Computed values

Crystal	Symmetry	System	Theory	Remark	Result
SiO2 on Si0.75Ge0.25(001) biaxially strained to the Si lattice constant	-	Si atom (bonded to 4 Si at 2.33 to 2.36 Å; 2.1 Å into the Si0.75Ge0.25 from the interface) in a stack	PBEsol ΔSCF on HSE06 geometries	atoms' shifts narrowly missed their lab check; one small model of the interface; the alloy is an ordered stand-in; the frozen core made Si's shifts 12% too large in test molecules	Si 2p binding energy shift relative to the average inside the Si0.75Ge0.25 layer -0.30 eV; initial-state contribution to the Si 2p core-level shift relative to the mean line inside the Si0.75Ge0.25 -0.42 eV; core-hole screening contribution to the Si 2p shift with respect to the average line in the interior of the Si0.75Ge0.25 0.12 eV
amorphous Ga-Zn mixed oxide with a molar Ga-to-Zn ratio of 1:1	-	O atom (bonded to 2 Ga and 1 Zn; 3.30 Å from the defect) at interstitial H (charge -1; as a hydroxyl; nearest metals Ga at 2.2 Å, Ga at 2.4 Å, Zn at 2.4 Å, Zn at 2.6 Å and Zn at 2.7 Å)	r²SCAN	such values missed their lab check; a learned potential made the glass; metals trap two of the electrons, and in HSE06 such forms are almost never as stable as charge +1; includes a lasting rearrangement of the glass	C_Q(¹⁷O) -5.05 MHz; asymmetry parameter η of the electric field gradient tensor 0.86
atomic Al adsorbed on Al/Ni-terminated NiAl(110)	-	-	r2SCAN+rVV10//rev-vdW-DF2	the same calculation in rev-vdW-DF2 missed its lab check	formation energy referenced to solid Al 0.28 eV
gaseous Co(guan)2	-	guan: N,N'-diisopropyl-2-dimethylamidoguanidinato	r2SCAN-D4//PBE0-D3(BJ)	a ground state's spin is unsure	energy of the doublet relative to the quartet 13.2 kJ/mol
tetragonal Y3Au2	P4/mbm	r2SCAN structure	LAK + Boltzmann transport with a constant relaxation time	the same calculation in r2SCAN missed its lab check on Hall coefficients for a constant mean free path	ordinary low-field Hall coefficient RH for B ∥ a at 295 K (negative for electrons) -5.00 ×10⁻¹⁰ m³/C; ordinary Hall resistivity per unit field ρH/B at 295 K for weak B along c (negative for electron-like conduction) 12.4 ×10⁻¹⁰ m³/C; ordinary Hall effect (OHE) coefficient averaged over orientations at 295 K (weak field, negative for electrons) 0.793 ×10⁻¹⁰ m³/C
the gas-phase ion-pair formation e⁻ + SnPhCl3 → SnCl3⁻ + Ph⁺ + e⁻	-	-	r2SCAN-D4//ωB97X-D3(BJ)	not checked against measurements	thermochemical threshold at 0 K 7.21 eV
isolated slab with 6 metal-atom layers built from bulk antipolar Pbca HfO2 in the (100) orientation	-	indexed on a 10.0 × 5.2 × 5.0 Å cell, with 1 HF taken up on each face per 26 Å² cell	one-shot HSE06 on r2SCAN+rVV10 orbitals and geometries	this method missed its lab check; sensitive to the arrangement of H; the k-mesh can miss a band edge	mean bulk-based ionization potential (IP) of the top and bottom surfaces 9.16 eV
gas-phase DEA channel GeH(CF3) + e⁻ → GeH + CF3⁻	-	-	ωB97M-V//ωB97X-D3(BJ)	not checked against measurements	thermochemical threshold at 0 K 0.90 eV
Co(C2H4)2 → Co(C2H4) + C2H4 (gas phase)	-	-	r2SCAN-D4//ωB97X-D3(BJ)	not checked against measurements; a ground state's spin is unsure	bond strength (BDE, 0 K) 2.08 eV
F on O's site in amorphous InGaZnO4	-	mean over 3 sites with 3 In + 1 Ga around the replaced O	HSE06	a learned potential made the glass; not checked against measurements	O vacancy filling energy relative to ½F2 (q = 0 empty, q = +1 filled, EF at the CBM, negative if exothermic) -4.68 eV; O vacancy filling energy relative to ½F2 (q = +2 empty, q = +1 filled, EF at the CBM, negative if exothermic) -4.61 eV
diamond cubic Si	Fd-3m	vacancy of Si next to interstitial O, net spin 1 μB at charge +1 and 0 μB at charge 0	HISS	a lower electronic state was found; one vibration describes it poorly; such values missed their lab check	effective phonon energy ħΩ in charge state +1, along the +1/0 configuration coordinate 19 meV; dimensionless Huang–Rhys coupling constant S for the defect relaxing in charge state 0 from its charge +1 geometry 28; effective phonon energy ħΩ in charge state 0, along the +1/0 configuration coordinate 13 meV; emission bandwidth at 0 K for electron capture by a center of charge +1 0.11 eV
surface-bound SiI2N(CH3)2 on silicon-terminated tetragonal MoSi2(112)	-	-	rev-vdW-DF2	this method missed its lab check	E_f vs. CH4(g), NH3(g), SiH4(g), HI(g) and H2(g) -1.94 eV
SiC	P63mc	slip by 1/3[2-1-10] on (0001), 4H polytype, in the shuffle set, under 2% compressive biaxial strain in the plane	LDA on r2SCAN geometries	not checked against measurements	unstable stacking energy, atoms relaxed laterally as well as along the fault normal 3634 mJ/m²
amorphous SiO2 with 4.1 OH/nm²	-	reaction [C5H8N2]H* + RuO4 → [C5H8N2]ORuO2(OH)* at a full inhibitor layer of 1,3-dimethylimidazol-2-ylidene (bound by IMe + H* → C5H9N2*; 0.7 per nm²), 1.45 nm² cell, gas at 10 Pa	transition-state theory on rev-vdW-DF2//r2SCAN+rVV10	not checked against measurements; one patch of a glass that a learned potential made; the slab has a lower form; with estimated vibrations	log10(net TOF / s⁻¹) at 150 °C, without competing reactions -6.7; log10(net TOF / s⁻¹) at 250 °C, without competing reactions -5.4; log10(net TOF / s⁻¹) at 350 °C, without competing reactions -4.5
Cs + Cs system (two neutral atoms in free space)	-	lowest electronic state found, relative to the separate atoms	scalar-relativistic PBE0	not checked against measurements	pair potential V(r) at r = 0.35 Å 10638.4 eV; pair potential V(r) at r = 0.4 Å 7369.1 eV; pair potential V(r) at r = 0.45 Å 5275.1 eV; pair potential V(r) at r = 0.5 Å 3840.7 eV; pair potential V(r) at r = 0.6 Å 2114.1 eV; pair potential V(r) at r = 0.7 Å 1292.7 eV
gaseous SiH(PMe3)	-	name: hydrido(trimethylphosphine)silicon	ωB97M-V//ωB97X-D3(BJ)	not checked against measurements	ionization energy (adiabatic) 6.10 eV
pair of neutral N and Cu atoms in vacuum	-	lowest electronic state found, relative to the separate atoms	scalar-relativistic Hartree-Fock	not checked against measurements	pair potential V(r) at r = 0.9 Å 43.06 eV; pair potential V(r) at r = 1 Å 27.06 eV; pair potential V(r) at r = 1.1 Å 17.25 eV; pair potential V(r) at r = 1.2 Å 10.95 eV; pair potential V(r) at r = 1.3 Å 6.788 eV; pair potential V(r) at r = 1.4 Å 4.149 eV
amorphous Al2O3 with 7.2 OH/nm²	-	bis(tert-butylimido)bis(dimethylamido)molybdenum adsorbed on a full inhibitor layer of aniline (bound by aniline + OH* → C6H6N* + H2O; 4.5 per nm²), less one molecule per cell,, 1.11 nm² cell, gas at 10 Pa	transition-state theory on rev-vdW-DF2//r2SCAN+rVV10	not checked against measurements; crowded by its periodic images; one patch of a glass that a learned potential made; the slab has a lower form; with estimated vibrations	log₁₀ of the equilibrium fractional surface coverage of the undissociated molecule at 250 °C, reactions excluded -9.6
SiH3N(C(CH3)(NCH3))(CH3) adsorbed on Si-terminated IrSi(011) (axes b < a < c)	-	-	rev-vdW-DF2	some starts fell apart, so it may be short-lived	d(N_ads–Si_surf), shortest 1.89 angstrom; maximum C-N bond length within the adsorbate 1.47 angstrom; d(C–C) in the adsorbate 1.49 angstrom; d_N–Si of the adsorbed species 1.80 angstrom; maximum Si-H bond length within the adsorbate 1.50 angstrom
wurtzite GaN alloyed with In at 8.33% of the cation sites	-	stress-free, one quasi-random Ga44In4N48 cell, single domain	HSE06	not checked against measurements	e33 0.81 C/m2; e31 -0.43 C/m2; e15 -0.30 C/m2; e31,f -0.64 C/m2
molybdenum (100) surface, bare before adsorption, with 7.6 × 10¹⁴ Cl atoms/cm² adsorbed	-	0.79 nm² cell	r2SCAN+rVV10	from a provisional projection; r2SCAN+rVV10's magnetism here may be an artefact	mean ICOHP for Cl-Mo pairs where the added Cl binds to 2 Mo -2.60 eV; mean BO(Cl–Mo) by ICOBI, added Cl bonded to 2 Mo 0.39
amorphous In-Zn oxide (In:Zn = 1:1)	-	O atom (bonded to 3 In and 1 Zn; 3.66 Å from the defect) at interstitial H (charge -1; as a hydroxyl; nearest metals In at 2.3 Å, In at 2.7 Å, Zn at 2.8 Å, In at 2.8 Å and Zn at 3.0 Å)	r²SCAN	not checked against measurements; a learned potential made the glass; it may ionize in a larger cell; metals trap two of the electrons, and in HSE06 such forms are almost never as stable as charge +1; includes a lasting rearrangement of the glass; without the cell's charged background, about 0.2 eV higher per unit of positive charge; with the core hole its sign may differ	O 1s binding energy shift in the initial-state approximation, relative to the O mean in the pristine film -0.04 eV; change in the atom's initial-state O 1s binding energy on introducing the defect -0.17 eV
orthorhombic Rh5Ge3	Pbam	r2SCAN structure, axes c < a < b	LAK	-	Sharvin conductance per unit area through the (111) plane 0.411 ×10¹⁵ S/m²
RuCp2 adsorbed on Ru(0001) precovered with 7.5 NH per nm²	-	1.59 nm² cell	r2SCAN+rVV10//rev-vdW-DF2	the same calculation in rev-vdW-DF2 missed its lab check on clean surfaces	adsorption energy (negative values indicate binding) -1.03 eV